{"compound": "Mo2TaS6", "space_group": "C2/m", "method": "r²SCAN+rVV10", "volume per atom [Å³ per atom]": 19.0}